Task: estimate the PET-OMat-S (machine-learned potential) result for a (010)-oriented surface of monoclinic intermetallic Ni2AuAgSn4 [No. 12] (10.2 Å slab).
Answer: γ_surf 0.8 J/m2

Task: estimate the HSE06 result for a (10-10)-oriented surface of hexagonal hafnium selenide Hf2Se [No. 194] (11.8 Å slab) (remark: doubtful: it includes the strain energy of another functional's geometry).
Answer: γ_surf 2.3 J/m2

Q: What does SCAN+rVV10 give for the (100) surface of AgGaO2 [Pna21] (5.5 Å film) (remark: doubtful: it includes the strain energy of another functional's geometry)?
A: The γ_surf is 1.1 J/m2.

Q: What does PBEsol give for a (11-20)-oriented surface of rhombohedral intermetallic Sc4IrCoNi2 [No. 166] (6.6 Å slab)?
A: The γ_surf is 1.7 J/m2.